{"formula": "Au2In", "sg": "Fd-3m", "xc": "r²SCAN", "remark": "without LO-TO splitting", "highest Γ-point phonon frequency [cm⁻¹]": 203}
{"formula": "Pb5SSe2Te2", "sg": "R3m", "xc": "GGA-PBEsol", "remark": "without LO-TO splitting", "highest Γ-point phonon frequency [cm⁻¹]": 193}
{"formula": "TaCr2Mn", "sg": "F-43m", "xc": "BEEF-vdW", "remark": "without LO-TO splitting", "highest Γ-point phonon frequency [cm⁻¹]": 280}
{"formula": "ordered Cu2Al0.5Ga0.5S3", "sg": "Cm", "case": "(001) in-plane biaxial strain of +2.4%", "xc": "GGA-PBEsol", "remark": "without LO-TO splitting", "highest Γ-point phonon frequency [cm⁻¹]": 418}
{"formula": "KNaRbIrH6", "sg": "F-43m", "xc": "GGA-PBEsol", "remark": "without LO-TO splitting", "highest Γ-point phonon frequency [cm⁻¹]": 2188}
{"formula": "Cs2TlVSe4", "sg": "I-42m", "case": "-2.25% uniaxial strain along [110]", "xc": "MACE-MPA-0+D3(BJ) (machine-learned potential)", "remark": "without LO-TO splitting", "highest Γ-point phonon frequency [cm⁻¹]": 362}